1. BeB2Se4 [I-42m]: HSE06 calculated minimum vertical gap between the valence and conduction bands 2.18 eV
2. sodium cadmium phosphide Na₄CdP₂ [R3̄m, #166]: r2SCAN+rVV10 κ-weighted median phonon MFP (r2SCAN, BTE, 300 K) 17.6 nm, isotopically pure average lattice thermal conductivity at room temperature (r2SCAN, BTE) 2.51 W/mK, four-phonon scattering rate of heat-carrying phonons normalized to their total rate at room temperature (Boltzmann equation, r2SCAN functional) 10 %, lattice contribution to the thermal conductivity at room temperature, maximized over direction (Boltzmann equation, r2SCAN functional) 2.59 W/mK
3. scandium ruthenium boride ScRuB₄ [Cmmm, #65]: r²SCAN net spin moment 0.00 μB/atom
4. Nd2TiO3S2 [Immm]: r²SCAN volume per atom 16.6 A^3/atom
5. cesium vanadium sulfide Cs₃VS₄ [Pnma, #62]: HSE06 calculated minimum vertical gap between the valence and conduction bands 2.88 eV
6. SbNTeO₇ [P1, #1]: r2SCAN+D4 volume per atom 14.0 A^3/atom
7. LiPd₂Cu intermetallic [P4/mmm, #123]: r²SCAN heat of formation -0.25 eV atom⁻¹
8. CsClO₂ [Cmcm, #63]: r2SCAN, of the electrons alone, at long wavelengths optical anisotropy Δn 0.176, optical index n 1.611
9. Tb₂CdO₂Cl₄ [P3̄m1, #164]: r2SCAN+rVV10 heat of formation -2.83 eV atom⁻¹
10. rubidium magnesium iodide Rb₄MgI₆ [R3̄c, #167]: r²SCAN net spin moment 0.00 μB/atom
11. gallium aluminum fluoride GaAlF₆ [R3̄, #148]: r2SCAN+rVV10 volumetric mass density 4.08 g cm⁻³, energy relative to the most stable decomposition products 4 meV per atom
12. HgAl2S4 [I-4]: r²SCAN electron effective mass for density of states calculations 0.29 m_0, m*e along the lightest axis 0.25 m_0, electron effective mass in the heaviest direction 0.43 m_0, splitting between the lowest and next conduction bands at the conduction band minimum 1.51 eV, hole DOS mass 6.71 m_0, hole effective mass in the lightest direction 2.29 m_0
13. VCO4 [Cmm2]: r2SCAN+D4 net spin moment 0.00 μB/atom
14. rhodium telluride RhTe [P6₃/mmc, #194], compare: structure: PBEsol GGA-PBEsol bandgap Eg 0.00 eV
15. FeSiSe [Pmn21]: HSE06 calculated bandgap energy 1.28 eV
16. sodium nickel fluoride NaNiF₃ [Pm3̄m, #221]: r2SCAN+U calculated bandgap energy 5.09 eV